DFT results

GaN (P63mc), Ca on Ga's site at the threading edge (a-type) dislocation, Burgers vector 1/3⟨11-20⟩, line along [0001], glide plane (1-100), core structure: 5/7 ring, one defect per 10.4 Å of line | r2SCAN meta-GGA | d_NN(Ca) at the dislocation core, q = 0 2.30 angstrom | Loewdin partial charge of the calcium atom at the dislocation core, for overall defect charge 0 1.80 e | distance of the lowest-energy site from the dislocation core centre, charge state 0 3.6 angstrom | ΔV/V (Voronoi) of its most favorable site in the clean core (q = 0) 14.3 %